Calculated properties

Formula	Space group	System	Method	Remark	Mean electron effective mass [m_e]
LiCuIn₂Se₄	I4̄, no. 82	-	PBEsol	-	0.08
WSeTe	P6̄m2, no. 187	+1.5% isotropic strain within the (0001) plane	LDA	-	0.43
CdZn4S4Se	R3m	+4.5% shear strain between [1-100] and [0001]	PBE	doubtful: the differences between the cells may be largely numerical noise or rounding	0.13
Cd₅Zn₃Te₈	Cm, no. 8	-	PBE	-	0.06
Cs2AgInCl6 double perovskite	Fm-3m	-	r2SCAN+D3(BJ)+SOC	-	0.30
HfZrO₄	Pmma, no. 51	-	PBEsol	-	0.84
Mg₄S₃Te	P3m1, no. 156	-	PBEsol	-	0.24
HfSiO₄	P6₃mc, no. 186	-	LDA	-	0.65
InGa3O6	Cm	+4.5% biaxial strain in the (010) plane	PBE	-	0.18
cubic LaAlO₃	Pm3̄m, no. 221	-	PBEsol	-	0.52
CsMnH3	Pm-3m	-	r2SCAN	-	0.33
Sn₄SSeTe₂	Pm, no. 6	-	rSCAN	doubtful	0.14
AlTaO₄	Pbcn, no. 60	-	mBJ	doubtful	1.06
ZnGaAlO₄	Imma, no. 74	-0.5% isotropic strain within the (001) plane	PBEsol	-	0.29
MgHfO₃	P4mm, no. 99	cell parameters taken from MgTiO₃	LDA	-	0.38
Pb₂TiSnO₆	P4mm, no. 99	-	PBEsol	doubtful	0.77